Calculated properties

At the PET-OMat-S (machine-learned potential) level, Ni2CoPtSi2 (space group No. 156) shows a bulk modulus of 211 GPa.
According to PW91, TaZrC2 (space group No. 74) has a density of states within about 0.4 eV of the Fermi level of 0.277 states/eV per atom and an energy relative to the R-3m order of 20.42 meV/atom.
According to MACE-MPA-0 (machine-learned potential), Fe2LaSrO6 (space group No. 123) (uniaxial strain ∥ [001]: +2%) has an energy relative to the unstrained cell of 2.604 meV/atom and a uniaxial stress, positive in tension of 3.337 GPa.
At the PBE level, Al2GaPAs2 (space group No. 156) shows a hole mass (harmonic mean over directions) of 0.182 m_e.
According to PBE, alpha-quartz SiO2 (space group No. 154) (uniaxial strain ∥ [11-20]: -1%) has a calculated band gap of 5.86 eV. Experimentally, unstrained SiO2 (quartz, P3121) has a band gap of 9.0 eV (approximate).
At the PBE level, ordered Mg0.5Zn0.5O (space group No. 156) (uniaxial strain ∥ [0001]: +0.8%) shows a lattice constant a of 3.291 Å, a lattice constant c of 15.77 Å, a density of 4.100 g/cm³, a mean distance to the nearest neighbour of 1.997 Å, a shortest distance from Zn to its first shell of neighbours of 2.004 Å and a longest distance from Zn to its first shell of neighbours of 2.022 Å.
At the rigid-ion Morse (force field) level, GeSnO4 (space group Cmmm) (-3% uniaxial strain along [010]) shows an energy relative to the unstrained cell of 15.31 meV/atom and a uniaxial stress, positive in tension of -15.86 GPa.
According to PW91, a two-dimensional structure of Al3GaIn2S9 (at the lattice parameters of In2GaSb3S9) has a calculated smallest direct gap of 1.939 eV.
At the PBEsol level, CrTi2ZrC4 (space group No. 12) (ε_biax = +1% in the (001) plane, all other strains zero) shows a density of states within about 0.2 eV of the Fermi level of 0.431 states/eV per atom, a spin polarisation near the Fermi level of 43.70 %, a largest spin moment on one atom of 1.380 μB, an energy relative to the unstrained cell of 3.599 meV/atom and a mean in-plane stress, positive in tension of 5.802 GPa.
At the PBE level, a two-dimensional structure of V2SnS6 shows a work function of 5.89 eV.
At the r2SCAN+rVV10 level, Ni2PtPdCo2 (space group No. 156) (uniaxial strain ∥ [0001]: -1.6%) shows a calculated band gap of 0.00 eV.
According to SevenNet-l3i5 (machine-learned potential), Ag6CS (space group No. 187) has a volume of 17.6 Å³ per atom.
According to PBEsol, ordered PbZr0.5Ti0.5O3 (space group No. 99) (-3.6% isotropic strain within the (110) plane) has a calculated band gap of 2.31 eV.
At the r2SCAN level, ordered CdS0.5Se0.5 (space group No. 187) (-1.2% isotropic strain within the (0001) plane) shows a volume of 21.7 Å³ per atom.
According to MACE-MPA-0+D3(BJ) (machine-learned potential), InF3 (space group No. 221) (-3% isotropic strain within the (110) plane) has a lowest optical phonon at the zone centre (negative if imaginary) of 69.89 cm⁻¹.
According to PBE, GeHfO4 (space group No. 216) has a shear modulus (Hill average) of 17.80 GPa, a Young's modulus (Hill average) of 50.32 GPa, an elastic constant C11 of 112.0 GPa, an elastic constant C12 of 88.95 GPa, an elastic constant C44 of 23.82 GPa and a Poisson's ratio (Hill average) of 0.413.
At the PBE level, TiFeLa2O6 (space group No. 123) (at the lattice parameters of La2FeAlO6) shows a mean distance to the nearest neighbour of 2.073 Å and a mean distance from the Ti site to its 6 nearest neighbours of 1.916 Å.
At the PBEsol level, Ti3C2Cr (space group No. 194) shows a density of 5.170 g/cm³, a mean distance to the nearest neighbour of 2.195 Å, a lattice constant a of 3.000 Å, a lattice constant c of 18.10 Å and a mean distance from the Cr site to its 6 nearest neighbours of 2.725 Å.
According to LDA, GeTiCSn (space group No. 25) (ε_biax = +1% in the (001) plane, all other strains zero) has a density of states within about 0.2 eV of the Fermi level of 0.644 states/eV per atom.
According to PET-OMat-S (machine-learned potential), W6PtAl (space group P-4m2) has a lowest optical phonon at the zone centre (negative if imaginary) of 58.46 cm⁻¹.
According to PBE, NiCoMn2 (space group No. 47) (ε_biax = +2.4% in the (010) plane, all other strains zero) has a calculated band gap of 0.00 eV.
At the PBE level, ordered CuIn0.5Al0.5O2 (space group No. 164) (ε = -1.5% along [0001], all other strain components zero) shows a mean distance to the nearest neighbour of 1.901 Å, a shortest distance from In to its first shell of neighbours of 2.144 Å and a longest distance from In to its first shell of neighbours of 2.144 Å.
According to SCAN, ordered Sr0.5Ca0.5ZrO3 (space group No. 225) (remark: doubtful) has a hole mass (harmonic mean over directions) of 1.279 m_e.
According to PBEsol, HfTi2N3 (space group P-3m1) has a lattice constant a of 3.060 Å, a lattice constant c of 7.416 Å, a density of 8.732 g/cm³, a mean distance to the nearest neighbour of 2.143 Å, a shortest distance from Hf to its first shell of neighbours of 2.199 Å and a longest distance from Hf to its first shell of neighbours of 2.199 Å.
At the MACE-MPA-0 (machine-learned potential) level, ScInGaAlO6 (space group R3) (+1.5% biaxial strain in the (0001) plane) shows an energy relative to the unstrained cell of 5.617 meV/atom and a mean in-plane stress, positive in tension of 5.411 GPa.
At the HSE06@PBE level, hexagonal ZnS (+2% isotropic strain within the (0001) plane) shows a calculated smallest direct gap of 3.060 eV. In the lab, unstrained ZnS (2H, P63mc) shows a band gap of 3.91 eV (2 K, gap at Gamma).
At the MEAM (force field) level, CoFe4Mn3 (space group No. 12) (uniaxial strain ∥ [100]: +2%) shows a volume of 11.9 Å³ per atom.
At the PBE level, GaIn2N2Sb (space group No. 156) shows a volume of 19.6 Å³ per atom.
According to LDA, bcc In has a density of states within about 0.2 eV of the Fermi level of 0.454 states/eV per atom, a mean Fermi velocity of 15.23 10⁵ m/s, an elastic constant C11 of 46.40 GPa, an elastic constant C12 of 49.74 GPa and an elastic constant C44 of 11.05 GPa.
According to HSE06, AlScYN3 (space group No. 8) (ε = +3% along [010], all other strain components zero) has a calculated smallest direct gap of 2.072 eV.
At the MACE-MPA-0 (machine-learned potential) level, PdRuGe2 (space group No. 4) (+1.2% isotropic strain within the (001) plane) shows a volume of 15.1 Å³ per atom.
At the MEAM (force field) level, C36 TiCo2 (space group P63/mmc) (+1% uniaxial strain along [0001]) shows an energy relative to the unstrained cell of 0.889 meV/atom and a uniaxial stress, positive in tension of 2.353 GPa.